ordered Ga0.6Al0.4P in I-4m2 was studied in PBEsol+D3(BJ)+SOC, where its volume equals 19.8 Å³ per atom.
Within r2SCAN+SOC, ordered In1.5Al0.5Se3 in R3 (biaxial ε∥ = -0.75%, (0001) plane) is found to have a calculated band gap of 0.23 eV.
Ta3In in P4/mmm (biaxial ε∥ = +2.4%, (100) plane) was studied in DFT (PBEsol), where its volume equals 18.8 Å³ per atom.
Mn3PtAs in P-4m2 was studied in DFT (r2SCAN), where its density of states within about 0.4 eV of the Fermi level equals 0.407 states/eV per atom and its largest spin moment on one atom equals 4.190 μB.